When a neutral Sn vacancy (site 3 of 3) in tetragonal La2Ag3CuSn4 (P-4m2, #115) (30-atom cell, from the pure elements) is calculated with hybrid DFT (HSE06) (remark: doubtful: it includes the strain energy of another functional's geometry), the defect formation enthalpy ΔH_f is 1.07 eV.
We ran DFT-PBEsol on a neutral Ge vacancy in CaAu2GaGe (P4/nmm) (30-atom cell, from the pure elements) and found that its defect formation enthalpy ΔH_f is 1.28 eV.
We ran SevenNet-l3i5 (machine-learned potential) on Mg2Cr2Fe4B7C (Fmm2) (middle pair) and found that its defect–defect interaction energy (negative if attractive) is -0.089 eV.
When a neutral In-on-Sb antisite defect (next to 1 Al and 3 Ga) in orthorhombic In2Ga4AlSb7 (Imm2, #44) (28-atom cell, from the pure elements) is calculated with DFT-PBEsol, the defect formation enthalpy ΔH_f is 1.42 eV.
When cubic Y3UBi4 (Pm-3m, #221) is calculated with DFT (r2SCAN) (remark: doubtful), the highest Γ-point phonon frequency of the simulation cell is 136.4 cm^-1.
We ran r2SCAN+rVV10 on the (0 0 1) monoclinic Co2Pt2Ni5 surface (C2/m, #12) (10.8 Å film) and found that its net magnetization is 0.99 Bohr magnetons per atom.
We ran DFT-PBEsol on YZr3 (P63/mmc) and found that its average DOS within approximately ±0.2 eV of the Fermi level is 0.924 states/eV per atom.
We ran r2SCAN+rVV10 on Mn substituting for Ge in Cu2ZnGeTe4 (I-42m) (1 in 4) (remark: doubtful: the moment doesn't fit the electron count, so bands are partly filled on this k-mesh) and found that its total magnetization of the cell is 3.859 μ_B and its highest spin moment of any atom is 4.244 μ_B.
We ran BLYP on the (1 0 0) tetragonal Co2PdNi surface (I-4m2, #119) (7.3 Å film) (remark: doubtful: it includes the strain energy of another functional's geometry) and found that its surface energy per unit area is 1.59 J m-2.
When the (1 1 0) cubic Cs2RbFeF6 surface (Fm-3m, #225) (6.5 Å film) is calculated with DFT (LDA), the highest spin moment of any atom is 4.266 μ_B.
When a Br-on-Se substitution in 2H-NbSe2 (1 in 16) is calculated with HSE06+D3(BJ) (remark: doubtful: the cells may differ in a second way, such as a distortion that only some of them made, so their differences needn't come from the stated change), the average DOS within approximately ±0.4 eV of the Fermi level is 0.434 states/eV per atom.
We ran DFT (r2SCAN) on a Cu-on-Zn substitution (site 5 of 5) in rhombohedral Mg2Zn5S6Se (R3m, #160) (1 in 15) (remark: doubtful: the moment doesn't fit the electron count, so bands are partly filled on this k-mesh) and found that its total magnetization of the cell is 0.745 μ_B and its highest spin moment of any atom is 0.277 μ_B.
We ran HISS on the (001) surface of Y2Pt2In3 (C2/m) (6.8 Å film) and found that its theoretical band-gap energy is 0.00 eV.
We ran DFT (r2SCAN) on the (10-10) surface of layered LiMoO2 (R-3m) (4.8 Å film) (remark: doubtful) and found that its work function φ is 3.49 eV.
When a neutral Sb-on-Ti antisite (next to 4 Sb and 8 Ti) in Ti5In2Sb (I4/mmm) (32-atom cell) is calculated with hybrid DFT (HSE06), the average DOS within approximately ±0.4 eV of the Fermi level is 0.485 states/eV per atom.
When tetragonal SrVNiAs2 (I-4m2, #119) is calculated with DFT (r2SCAN), the average DOS within approximately ±0.4 eV of the Fermi level is 0.484 states/eV per atom, the DOS spin polarization near E_F is 40.25 % and the highest spin moment of any atom is 1.547 μ_B.
We ran DFT (LDA) on Co4Ni (I4/m) and found that its net magnetization is 1.39 Bohr magnetons per atom.
When an Au-on-Ge substitution in rutile GeO2 (P42/mnm, #136) (1 in 16) is calculated with LAK, the total magnetization of the cell is 1 μ_B and the highest spin moment of any atom is 0.469 μ_B.
We ran DFT (r2SCAN) on Se substituting for P in Fr4ZnP2 (R-3m) (1 in 8) and found that its cell parameter a is 6.342 Å, its c-axis length is 28.08 Å, its avg. dopant–NN distance is 2.314 Å and its relative change in mean atomic volume is 2.607 %.
We ran DFT (r2SCAN) on the (10-10) hexagonal FeNiGe surface (P63/mmc, #194) (10.4 Å film) (remark: not the ground state) and found that its surface energy per unit area is 1.48 J m-2.
When the (11-20) rhombohedral CsAuF6 surface (R-3m, #166) (16.1 Å film) is calculated with hybrid DFT (HSE06), the electron affinity χ is 5.76 eV.
When monoclinic KCaBrI2 (P21/m, #11) is calculated with hybrid DFT (HSE06), the heat of formation is -1.91 eV/atom.
We ran DFT (r2SCAN) on tetragonal ZrNi2Cu (I4/mmm, #139) and found that its average DOS within approximately ±0.2 eV of the Fermi level is 0.403 states/eV per atom and its Fermi-surface average of v_F is 4.590 10⁵ m/s.
We ran MACE-MPA-0 (machine-learned potential) on a neutral H interstitial defect in tetragonal Zr3ZnIn2 (P4/mmm, #123) (24-atom cell, from the pure elements) and found that its defect formation enthalpy ΔH_f is -0.06 eV.
We ran DFT (r2SCAN) on monoclinic Sr4HfTi3O11 (Pm, #6) and found that its mean bond length at the Ti site for 5-fold coordination is 1.959 Å and its mean bond length at the Hf site for 5-fold coordination is 2.060 Å.
We ran PET-OMAD-S (machine-learned potential) on a Zr-on-Ta substitution (8-fold site) in monoclinic Ta2NbW4 (Cm, #8) (1 in 8) and found that its ΔE_sub is 0.71 eV.
When the (0 1 0) monoclinic NiV2S4 surface (C2/m, #12) (7.9 Å film) is calculated with DFT (LDA), the average DOS within approximately ±0.2 eV of the Fermi level is 0.760 states/eV per atom.
We ran MACE-MPA-0 (machine-learned potential) on the (1 0 1) tetragonal NaTlO2 surface (I41/amd, #141) (8.5 Å film) and found that its surface energy per unit area is 0.46 J m-2.
We ran DFT (r2SCAN) on MgLaSc2Pd4 (R-3m) and found that its average DOS within approximately ±0.4 eV of the Fermi level is 0.614 states/eV per atom.
When SnGe2SiSe4S4 (P2) is calculated with WC (remark: doubtful: it includes the strain energy of another functional's geometry), the SnGe2SiSe8–SnGe2SiS8 mixing energy (P2 endmembers as reference) is 4.189 meV atom⁻¹.
We ran DFT (r2SCAN) on monoclinic CdHgMgO3 (Cc, #9) and found that its mean bond length at the Hg site for 4-fold coordination is 2.289 Å and its mean bond length at the Cd site for 4-fold coordination is 2.209 Å.
When a Ca-on-Pt substitution in delafossite PtCoO2 (25% Ca) is calculated with DFT-PBEsol, the average DOS within approximately ±0.4 eV of the Fermi level is 0.263 states/eV per atom.